{"formula": "monoclinic (P21/c) Hf0.25Zr0.75O2 with Ge on 6.25% of the cation sites", "case": "stress-free, one quasi-random Zr23Hf7Ge2O64 cell", "xc": "DFT (LDA)", "remark": "not checked against measurements", "energy above the polar orthorhombic phase (Pca2_1) [meV per formula unit]": -37.5}
{"formula": "non-polar orthorhombic (Pbcn) Hf0.5Zr0.5O2 with Sb on 12.5% of the cation sites and compensating vacancies on 3.12% of the O sites", "case": "stress-free, one quasi-random Hf14Zr14Sb4O62 cell", "xc": "r2SCAN+rVV10", "remark": "not checked against measurements", "energy above the polar orthorhombic phase (Pca2_1) [meV per formula unit]": 62.6}
{"formula": "antipolar o-ZrO2 (Pbca) with 12.5% La cation substitution compensated by 3.12% vacancies on the O sublattice", "case": "stress-free, one quasi-random Zr28La4O62 cell", "xc": "DFT (r2SCAN)", "remark": "not checked against measurements; the polar phase is strongly distorted", "energy above the polar orthorhombic phase (Pca2_1) [meV per formula unit]": 3.4}
{"formula": "tetragonal (P42/nmc) HfO2 with La on 12.5% of the cation sites, Ge on 6.25% of the cation sites and compensating vacancies on 3.12% of the O sites", "case": "stress-free, one quasi-random Hf26La4Ge2O62 cell", "xc": "DFT-PBEsol", "remark": "the same calculation in r2SCAN+rVV10 missed its lab check; the polar phase is strongly distorted; the tetragonal cell is distorted, and is tetragonal only on average", "energy above the polar orthorhombic phase (Pca2_1) [meV per formula unit]": -44.3}
{"formula": "Sn:ZrO2 in the antipolar Pbca phase, 25 cation% Sn", "case": "stress-free, one quasi-random Zr24Sn8O64 cell", "xc": "DFT-PBEsol", "remark": "not checked against measurements", "energy above the polar orthorhombic phase (Pca2_1) [meV per formula unit]": -2.7}
{"formula": "antipolar o-Hf0.5Zr0.5O2 (Pbca) with 12.5% Sc cation substitution compensated by 3.12% vacancies on the O sublattice", "case": "stress-free, one quasi-random Hf14Zr14Sc4O62 cell", "xc": "HSE06 on r2SCAN+rVV10 geometries", "remark": "not checked against measurements", "energy above the polar orthorhombic phase (Pca2_1) [meV per formula unit]": -0.4}
{"formula": "titanium-doped HfO2, orthorhombic, space group Pbcn (No. 60), 12.5% cation-site doping", "case": "stress-free, one quasi-random Hf28Ti4O64 cell", "xc": "DFT (r2SCAN)", "remark": "not checked against measurements", "energy above the polar orthorhombic phase (Pca2_1) [meV per formula unit]": -17.5}
{"formula": "(Ca, Ta) co-doped monoclinic ZrO2 (P21/c) with 3.12% Ca and 6.25% Ta on the cation sites", "case": "stress-free, one quasi-random Zr29Ta2CaO64 cell", "xc": "r2SCAN+rVV10", "remark": "not checked against measurements", "energy above the polar orthorhombic phase (Pca2_1) [meV per formula unit]": -32.0}